compound	symmetry	case	method	remark	result
Sr2Au	Pnnm	+2.4% biaxial strain in the (010) plane, other dimensions held	DFT (r2SCAN)	-	lowest Γ-point phonon frequency excluding acoustic modes (imaginary reported as negative) 23.40 cm-1
Hf3Zr2TiAu3Cu3	Cmm2	-	DFT (r2SCAN)	-	near-Fermi-level density of states (DOS, window half-width ≈ 0.4 eV) 0.512 states/eV per atom; max. Γ phonon freq. (computed cell) 235.2 cm-1; alloy formation enthalpy from the P4mm parent compounds HfTiAuCu and HfZrAuCu 8.894 meV/atom
InAl2P2As	I-4m2	-	DFT (PBEsol)	doubtful	electron effective mass m* 0.33 m₀
Ta3MoW4	P4/mmm	-	optB88-vdW	doubtful: it includes the strain energy of another functional's geometry	enthalpy of formation -0.10 eV atom⁻¹
Pd-Pt-Al compound Pd2Pt2Al	C2/m	-	TASK	-	near-Fermi-level density of states (DOS, window half-width ≈ 0.2 eV) 0.696 states/eV per atom
Mg-Pt-Ag compound Mg2PtAg	P4/mmm	-	DFT (PBEsol)	-	near-Fermi-level density of states (DOS, window half-width ≈ 0.2 eV) 0.331 states/eV per atom; mean magnitude of the group velocity on the Fermi surface 7.974 10⁵ m/s; modulus of rigidity (Hill average) 30.11 GPa; VRH-averaged elastic modulus E 81.43 GPa; C11 117.8 GPa; C12 75.04 GPa
titanium tantalum boride (TiTaB2)	Amm2	-	DFT (r2SCAN)	-	near-Fermi-level density of states (DOS, window half-width ≈ 0.2 eV) 0.360 states/eV per atom; mean magnitude of the group velocity on the Fermi surface 4.957 10⁵ m/s; direction-averaged Drude plasma frequency 4.988 eV; direction-averaged ρλ 11.05 10⁻¹⁶ Ω m²
CsKSb2SSe3	P1	-1.5% biaxial strain in the (001) plane	hybrid DFT (HSE06)	-	calculated band gap Eg 2.26 eV
In3AlAs3Sb	R3m	-	rVV10	-	calculated band gap Eg 0.00 eV
Y-Li-Ga compound YLiGa	P63/mmc	at 4 GPa	DFT (r2SCAN)	-	volume 19.9 A^3/atom
Pb2Sn2SeTe3	R3m	+1% biaxial strain in the (0001) plane	DFT (r2SCAN)	-	volume 32.6 A^3/atom
rubidium silver magnesium chloride (RbAgMgCl4)	I4mm	-	PET-OMat-S (machine-learned potential)	-	lowest Γ-point phonon frequency excluding acoustic modes (imaginary reported as negative) -70.12 cm-1